Simulation summary

In experiments on MnFe2O4 (Fd-3m), the density is 5 g/cm³ (spinel, 293 K) and a = 8.505 Å (spinel (jacobsite), natural mineral, near-ideal composition, X-ray diffraction). PBEsol gives MnFe2O4 in Fd-3m a crystal density of 5.692 g/cm^3, an average nearest-neighbor distance of 1.935 Å, an a-axis length of 8.135 Å and a mean Mn–neighbor distance (4 nearest neighbors) of 1.943 Å. PBEsol gives Ga3AsP2O12 in C2 a crystal density of 3.743 g/cm^3, an average nearest-neighbor distance of 1.634 Å, an a-axis length of 8.651 Å, a lattice parameter b of 4.912 Å, a c of 11.23 Å and a conventional unit-cell parameter β of 90.11 °. In the lab, Sc2O3 (body-centred cubic, Ia-3) shows a density of 3.864 g/cm³. PBE gives scandium oxide (Sc₂O₃) in R3̄c a crystal density of 3.853 g/cm^3, an average nearest-neighbor distance of 2.074 Å, an a-axis length of 5.361 Å, a c of 14.33 Å and a mean Sc–neighbor distance (6 nearest neighbors) of 2.143 Å. PBE gives GeSnSiN₄ in Cm a crystal density of 6.081 g/cm^3, an average nearest-neighbor distance of 1.946 Å, an a-axis length of 10.28 Å, a lattice parameter b of 5.925 Å, a c of 6.016 Å and a conventional unit-cell parameter β of 124.8 °. PBE predicts that MoReSbS₂ in Pm has a crystal density of 8.172 g/cm^3, an average nearest-neighbor distance of 2.440 Å, an a-axis length of 6.524 Å, a lattice parameter b of 3.140 Å, a c of 9.604 Å and a conventional unit-cell parameter β of 104.7 °. PBEsol predicts that CdRb₂ICl₃ in Immm has a crystal density of 3.473 g/cm^3, an average nearest-neighbor distance of 2.797 Å, an a-axis length of 5.288 Å, a lattice parameter b of 5.748 Å, a c of 16.26 Å and an average Cl nearest-neighbor distance of 2.602 Å. r²SCAN+D3(BJ) gives NbMo₂WSe₈ (niobium molybdenum tungsten selenide) in Pmm2 a crystal density of 7.324 g/cm^3, an average nearest-neighbor distance of 2.535 Å, an a-axis length of 3.342 Å, a lattice parameter b of 12.89 Å, a c of 5.792 Å and a mean W–neighbor distance (6 nearest neighbors) of 2.533 Å. PBE+D3(BJ) gives NbMoS4 in Pmmn a crystal density of 4.900 g/cm^3, an average nearest-neighbor distance of 2.415 Å, an a-axis length of 3.233 Å, a lattice parameter b of 11.87 Å, a c of 5.603 Å and a mean Nb–neighbor distance (6 nearest neighbors) of 2.446 Å. PBEsol predicts that Cs₄F₂ICl in P4/m has a crystal density of 4.349 g/cm^3, an average nearest-neighbor distance of 3.050 Å, an a-axis length of 8.322 Å, a c of 4.035 Å, a mean I–neighbor distance (14 nearest neighbors) of 3.949 Å and a mean Cl–neighbor distance (14 nearest neighbors) of 3.805 Å. LDA gives Sr₂TiSnO₆ (strontium titanium tin oxide) in Fm3̄m a crystal density of 5.920 g/cm^3, an average nearest-neighbor distance of 2.107 Å, an a-axis length of 7.890 Å and a mean Sr–neighbor distance (12 nearest neighbors) of 2.790 Å. PBEsol gives LaLuZr₂O₇ (lanthanum lutetium zirconium oxide) in Imma a crystal density of 6.883 g/cm^3, an average nearest-neighbor distance of 2.128 Å, an a-axis length of 7.450 Å, a lattice parameter b of 7.457 Å, a c of 10.57 Å and a mean La–neighbor distance (8 nearest neighbors) of 2.508 Å. PBE predicts that the La-Sn-Pb compound LaSnPb₂ in P4/mmm has a crystal density of 9.328 g/cm^3, an average nearest-neighbor distance of 3.480 Å, an a-axis length of 4.922 Å, a c of 4.938 Å, a mean Pb–neighbor distance (12 nearest neighbors) of 3.484 Å and a mean Sn–neighbor distance (12 nearest neighbors) of 3.484 Å. PBEsol predicts that In₄Ca₄Sb₃As in R3m has a crystal density of 4.960 g/cm^3, an average nearest-neighbor distance of 2.910 Å, an a-axis length of 8.646 Å, a c of 16.44 Å, a mean Sb–neighbor distance (7 nearest neighbors) of 3.114 Å and a mean As–neighbor distance (7 nearest neighbors) of 3.056 Å. PBEsol gives PbSiGeC in I2₁2₁2₁ a crystal density of 7.032 g/cm^3, an average nearest-neighbor distance of 2.154 Å, an a-axis length of 5.155 Å, a lattice parameter b of 5.501 Å, a c of 10.66 Å and a mean Ge–neighbor distance (4 nearest neighbors) of 2.547 Å. Measurements on CdCO3 (otavite, R-3c) find a density of 5.03 g/cm³. r²SCAN gives cadmium carbonate (CdCO₃) in Pnma a crystal density of 4.803 g/cm^3, an average nearest-neighbor distance of 1.493 Å, an a-axis length of 6.469 Å, a lattice parameter b of 8.161 Å, a c of 4.517 Å and a mean Cd–neighbor distance (6 nearest neighbors) of 2.310 Å. rev-vdW-DF2 gives Ti₄C₂Te₃Se in Amm2 a crystal density of 5.153 g/cm^3, an average nearest-neighbor distance of 2.359 Å, an a-axis length of 5.844 Å, a lattice parameter b of 5.842 Å, a c of 12.78 Å and a mean Te–neighbor distance (4 nearest neighbors) of 2.861 Å. PBEsol predicts that ReWMo₂O₁₂ (rhenium tungsten molybdenum oxide) in I4mm has a crystal density of 5.706 g/cm^3, an average nearest-neighbor distance of 1.821 Å, an a-axis length of 7.517 Å, a c of 7.767 Å, a mean W–neighbor distance (5 nearest neighbors) of 1.876 Å and a mean Re–neighbor distance (5 nearest neighbors) of 1.851 Å. PBE gives Cu₄TiZrHf₂Si₈ in I4mm a crystal density of 6.729 g/cm^3, an average nearest-neighbor distance of 2.527 Å, an a-axis length of 5.197 Å, a c of 17.81 Å, a mean Zr–neighbor distance (12 nearest neighbors) of 2.818 Å and a mean Ti–neighbor distance (12 nearest neighbors) of 2.804 Å. PBEsol gives Li₂CdCl₄ (lithium cadmium chloride) in Fd3̄m a crystal density of 3.018 g/cm^3, an average nearest-neighbor distance of 2.486 Å, an a-axis length of 10.57 Å and a mean Cd–neighbor distance (4 nearest neighbors) of 2.462 Å. PBEsol gives Li₄H₄SeSO₁₀ in P1 a crystal density of 2.349 g/cm^3, an average nearest-neighbor distance of 1.470 Å, an a-axis length of 4.854 Å, a lattice parameter b of 5.543 Å, a c of 8.313 Å and a mean Se–neighbor distance (4 nearest neighbors) of 1.662 Å. PBEsol predicts that Ca₄OF₆ in P4₂/nmc has a crystal density of 3.069 g/cm^3, an average nearest-neighbor distance of 2.278 Å, an a-axis length of 7.597 Å, a c of 5.443 Å and a mean Ca–neighbor distance (7 nearest neighbors) of 2.336 Å. r²SCAN predicts that La₂Zn₆Sn₂Ge (lanthanum zinc tin germanide) in Amm2 has a crystal density of 7.040 g/cm^3, an average nearest-neighbor distance of 2.690 Å, an a-axis length of 4.273 Å, a lattice parameter b of 13.73 Å, a c of 7.883 Å and a mean Ge–neighbor distance (5 nearest neighbors) of 2.593 Å. PBEsol gives GeSnSi₂O₈ in P2/m a crystal density of 5.613 g/cm^3, an average nearest-neighbor distance of 1.823 Å, an a-axis length of 4.388 Å, a lattice parameter b of 2.866 Å, a c of 8.833 Å and a conventional unit-cell parameter β of 90.86 °. PBEsol gives GaInSc₂Y₂N₆ in C2 a crystal density of 6.030 g/cm^3, an average nearest-neighbor distance of 2.199 Å, an a-axis length of 5.661 Å, a lattice parameter b of 9.764 Å, a c of 5.662 Å and a conventional unit-cell parameter β of 109.3 °. PBE gives potassium bismuthate (KBiO₃) in R3̄c a crystal density of 6.393 g/cm^3, an average nearest-neighbor distance of 2.261 Å, an a-axis length of 6.049 Å, a c of 14.56 Å and a mean K–neighbor distance (3 nearest neighbors) of 2.704 Å. PBEsol predicts that GeTi₂SnO₈ in R3m has a crystal density of 2.346 g/cm^3, an average nearest-neighbor distance of 1.775 Å, an a-axis length of 5.911 Å, a c of 29.12 Å, a mean Ti–neighbor distance (4 nearest neighbors) of 1.800 Å and a mean Sn–neighbor distance (4 nearest neighbors) of 1.913 Å. PBEsol predicts that YSc₃In₂N₆ (yttrium scandium indium nitride) in Pmmm has a crystal density of 6.079 g/cm^3, an average nearest-neighbor distance of 2.284 Å, an a-axis length of 3.256 Å, a lattice parameter b of 4.655 Å, a c of 9.685 Å and a mean Sc–neighbor distance (6 nearest neighbors) of 2.304 Å. PBE gives BaCaRe₂H₁₈ (barium calcium rhenium hydride) in P3̄m1 a crystal density of 4.557 g/cm^3, an average nearest-neighbor distance of 1.784 Å, an a-axis length of 5.070 Å, a c of 9.298 Å, a mean Ca–neighbor distance (18 nearest neighbors) of 2.644 Å and a mean Ba–neighbor distance (18 nearest neighbors) of 2.831 Å. PBEsol gives Te₃Se in Im3̄m a crystal density of 6.647 g/cm^3, an average nearest-neighbor distance of 3.067 Å, an a-axis length of 6.133 Å, a mean Te–neighbor distance (6 nearest neighbors) of 3.067 Å and a mean Se–neighbor distance (6 nearest neighbors) of 3.067 Å. PBEsol gives the Fe-W-Co-Ni compound FeW₃Co₂Ni₂ in Cmm2 a crystal density of 14.27 g/cm^3, an average nearest-neighbor distance of 2.541 Å, an a-axis length of 5.196 Å, a lattice parameter b of 7.309 Å, a c of 5.165 Å and a mean W–neighbor distance (12 nearest neighbors) of 2.591 Å. PBEsol gives Al₃TiNiCoRh₂ in Amm2 a crystal density of 7.343 g/cm^3, an average nearest-neighbor distance of 2.531 Å, an a-axis length of 3.030 Å, a lattice parameter b of 8.232 Å, a c of 8.201 Å and a mean Al–neighbor distance (8 nearest neighbors) of 2.552 Å. PBE predicts that Na2SbNbO6 in R-3 has a crystal density of 4.913 g/cm^3, an average nearest-neighbor distance of 2.072 Å and a mean Na–neighbor distance (3 nearest neighbors) of 2.397 Å.